First-principles data

Formula & Symmetry & Case & Theory & Remark & Result \\
\hline
ditantalum silicide & No. 140 & +2.4% axial strain along [100] at fixed cross-section & MACE-MPA-0 (machine-learned potential) & without LO-TO splitting & highest optical phonon frequency at Γ 348 cm^-1 \\
CaB2SiS6 & P1 & - & G0W0+BSE & - & refractive index at 589 nm including excitonic effects 2.470 \\